compound	case	theory	remark	result
neutral Be atom interacting with a neutral K atom in vacuum	lowest electronic state found, relative to the separate atoms	scalar-relativistic CCSD(T)	not checked against measurements	interatomic potential at 0.07 Å 9812.2 eV; interatomic potential at 0.1 Å 5829.3 eV; interatomic potential at 0.125 Å 4114.6 eV; interatomic potential at 0.15 Å 3061.0 eV; interatomic potential at 0.2 Å 1873.8 eV; interatomic potential at 0.25 Å 1230.3 eV
bare surface of amorphous Al<sub>2</sub>O<sub>3</sub>	reaction HfCl4 → HfCl3* + Cl* (dissociative adsorption), 1.11 nm² cell	transition-state theory on RPBE//r2SCAN+rVV10	r2SCAN+rVV10 missed its lab check on barriers; one patch of a glass that a learned potential made	log_10 k(100 °C) for barrier crossing by the adsorbed reactant (k in s⁻¹) 10.3; log_10 k(200 °C) for barrier crossing by the adsorbed reactant (k in s⁻¹) 10.7; log_10 k(300 °C) for barrier crossing by the adsorbed reactant (k in s⁻¹) 11.0; log_10 k(400 °C) for barrier crossing by the adsorbed reactant (k in s⁻¹) 11.1
graphite(0001)	one impact of a neutral 48 eV Ar atom, incident along the normal, aimed at a point 0.1 Å from the highest C atom, on a line that passes 0.10 Å from C at the top and 1.36 Å from C at the top, slab at 0 K, at the moment of the greatest force on the projectile	RPBE on r2SCAN geometries	not checked against measurements; one trajectory, not a mean	E<sub>pot</sub> relative to the resting slab plus the isolated projectile 22.33 eV
V_O defect in the interface region of a-SiO<sub>2</sub> on a-InGaZnO<sub>4</sub>, interface model 2	1.3 Å into the amorphous InGaZnO4 from interface 2, total charge 0, reaction: the O vacancy + H2 → 2 H on its cations	HSE06 hybrid DFT	one path at one site in one model; an end point may not be fully relaxed; not checked against measurements	formation energy of the final state from the neutral site and gas-phase H<sub>2</sub> 0.36 eV